Calculated properties

HfNbN (space group P4/nmm)
functional: PBEsol+DMFT
computed band gap: 0.0 eV